Computed values

Co-Cu-Al compound CoCu$_3$Al (space group I4mm) / PBEsol+SOC / magnetic moment: 0.25 μB/atom
Zn$_2$CrS$_4$ (zinc chromium sulfide) (space group Aem2) / LDA / magnetic moment: 0.29 μB/atom
Gd3FeIn (space group Pm-3m) / PBEsol+U (remark: doubtful) / magnetic moment: 4.26 μB/atom
Nb-Co-Cu compound NbCo$_2$Cu (space group I4/mmm), on the lattice of MoCo2Cu / PBEsol / magnetic moment: 0.00 μB/atom
Hf-V-Al compound Hf$_2$VAl (space group P4/mmm), on the lattice of Hf2VIn / PBEsol+SOC / magnetic moment: 0.29 μB/atom
In$_2$FeCo$_9$N$_3$ (indium iron cobalt nitride) (space group P$\bar{3}$m1) / r2SCAN / magnetic moment: 0.98 μB/atom
Nb-Mo-Co compound NbMoCo$_6$ (space group P4/mmm) / PBEsol / magnetic moment: 0.42 μB/atom
Sr2LaMn2O7 (space group I4mm), spins alternating (100) planes / r2SCAN / magnetic moment: 0.00 μB/atom
Mn-Rh-Ni compound MnRh$_5$Ni$_2$ (space group I4/mmm) / r2SCAN / magnetic moment: 0.67 μB/atom
AgTmS$_2$ (silver thulium sulfide) (space group R$\bar{3}$m), on the lattice of KTmS2 / PBEsol+SOC / magnetic moment: 0.42 μB/atom
GdCoC$_2$ (gadolinium cobalt carbide) (space group Cc) / PBEsol+SOC / magnetic moment: 1.74 μB/atom
CmCl$_3$ (space group P6$_3$/m), +1.2% shear strain between [11-20] and [1-100] / LDA+U+SOC / magnetic moment: 1.65 μB/atom